Relaxed structures from a DFT study of the aqueous cleavage of the Si-Si bond of Si(SiH3)2(OH)-SiH3 (a cluster model of silicon) by two HF; 3 further explicit waters, its parts already together

They can include metastable forms and fragments. Learned potentials proposed many of the starting structures.

The reactants' complex (2 F, 18 H, 4 O and 4 Si atoms, singlet), relaxed in B3LYP-D4 in a continuum of water:
28
pbc="F F F"
O -0.865 -0.268 -1.152
Si -0.373 1.335 -0.917
Si 1.822 1.417 -0.064
Si -1.877 2.235 0.646
Si -0.479 2.521 -2.947
F 2.324 -1.934 1.884
F -0.659 -3.942 0.223
O -1.634 -1.892 0.872
O 1.717 -2.867 -0.263
O -0.071 -0.959 2.828
H -0.355 -0.813 -1.773
H 1.854 1.091 1.386
H 2.687 0.45 -0.79
H 2.37 2.787 -0.253
H -1.551 3.673 0.831
H -1.748 1.543 1.956
H -3.28 2.114 0.172
H -1.859 2.5 -3.502
H -0.077 3.933 -2.709
H 0.443 1.926 -3.951
H 1.576 -2.165 -0.919
H 2.076 -2.313 0.968
H -1.087 -1.539 1.634
H -1.427 -1.284 0.117
H 0.829 -1.235 2.549
H 0.839 -3.313 -0.153
H -0.061 0.01 2.789
H -1.135 -3.01 0.539
